Simulation summary

formula	symmetry	system	theory	remark	result
PdZnIn4	P4/mmm	substitutional tin impurity at the indium site, 1 in 16	PBEsol	-	DOS near EF (about ±0.4 eV) 0.342 states/eV per atom
Hf2TiTe6	C2/m	-	optPBE-vdW	-	DOS near EF (about ±0.2 eV) 0.327 states/eV per atom
ordered Cd0.125Hg0.125Zn0.75Te	Cm	neutral cadmium self-interstitial, 32-atom cell, from the pure elements	SG4	doubtful: it includes the strain energy of another functional's geometry	formation enthalpy 0.57 eV
nickel monosilicide (NiSi)	Pmmn	substitutional cobalt impurity at the nickel site, 1 in 16	r2SCAN	-	energy of substitution -0.05 eV
HfNi2As2	P-3m1	substitutional platinum impurity at the nickel site, 1 in 12	PBEsol	-	DOS near EF (about ±0.4 eV) 0.577 states/eV per atom
Hf2WCr3	R-3m	-	r2SCAN	-	ΔHf 0.05 eV/atom
CdHgSSe	P3m1	Te substituting for S (next to 4 Cd), 1 in 9	BEEF-vdW	doubtful: it includes the strain energy of another functional's geometry	energy of substitution 0.54 eV
Sn2Si5Ge7	I-4m2	As substituting for Ge (site 1 of 4), 1 in 14	HSE06	doubtful: it includes the strain energy of another functional's geometry	energy of substitution 0.62 eV